With HSEsol, we obtain for a neutral Se vacancy (site 8 of 8) in In3Ga5Se8 [P3m1] (64-atom cell) a computed largest Eg near the Fermi energy of 0.877 eV and a computed gap between the highest occupied and lowest unoccupied levels of 0.877 eV.
Calculations on InY₅Te₄(100) surface [I4/m] (t_film = 9.6 Å) with mTASK yield an electron work function of 2.3 eV.
With DFT-LDA, we obtain for Ba₄SbTe₂Cl [I4/mmm] a direction-averaged hole mass mh (harmonic mean) of 0.331 mₑ.
With r2SCAN+D4, we obtain for Ag₂AsSe₃(010) surface [Imm2] (t_film = 6.0 Å) (remark: doubtful) a density of states within about 0.2 eV of the Fermi energy of 0.366 states/eV per atom.
With DFT (PBEsol), we obtain for HgCd₄S₄Te(100) surface [Imm2] (t_film = 6.4 Å) an EA of 4.3 eV.
With DFT (PBEsol), we obtain for YLa₅As₆(010) surface [C2/m] (t_film = 6.4 Å) a specific surface energy of 1.3 J/m².
With DFT (PBEsol), we obtain for AuPd₁₄Sc [P4/mmm] a density of states within about 0.4 eV of the Fermi energy of 1.334 states/eV per atom.
With MS0, we obtain for a neutral Pd-on-Zr antisite defect in PdZr₂Si₂ [P4/mbm] (simulation box of 40 atoms) (remark: doubtful: the average over energy may be far from the value at the Fermi level itself, and can even change the other way) a density of states within about 0.4 eV of the Fermi energy of 0.401 states/eV per atom.
Calculations on the (10-10) surface of ZrCoC [P-62m] (20.6 Å film) with hybrid DFT (HSE06) (remark: doubtful: it includes the strain energy of another functional's geometry) yield a specific surface energy of 2.3 J/m².
With hybrid DFT (HSE06), we obtain for a slab model of the (0001) surface of Mo₂Ti₃ (~9 Å thick ({111} of the parent cubic lattice)) a density of states within about 0.2 eV of the Fermi energy of 0.898 states/eV per atom.
With DFT (r2SCAN), we obtain for GaAgMg₂Te₄ [I-42m] a computed largest Eg near the Fermi energy of 1.712 eV and a computed gap between the highest occupied and lowest unoccupied levels of 1.712 eV.
Calculations on Pd₃Np(0001) surface [P6₃/mmc] (t_film = 21.3 Å) with MACE-MPA-0 (machine-learned potential) yield a specific surface energy of 1.1 J/m².
Calculations on Mo₂V₃Nb₂(0001) surface [R-3m] (t_film = 6.2 Å) with DFT (r2SCAN) yield a specific surface energy of 2.7 J/m².
With optB88-vdW, we obtain for Nb substituting for Ti in MgTiPd [P4/nmm] (1 in 8) a density of states within about 0.4 eV of the Fermi energy of 0.573 states/eV per atom.
Calculations on Bi₂Ag₅MgSe₈ [P1] (dopants close together) with DFT (PBEsol) (remark: doubtful: the reference from which the result counts may be unsound) yield a defect pairing energy (negative when pairing is favourable) of -0.058 eV.
Calculations on BaB₂VO₆ [R-3] with r2SCANh yield a computed gap between the highest occupied and lowest unoccupied levels of 1.912 eV and a maximum spin magnetic moment on a single atom of 0.887 μ_B.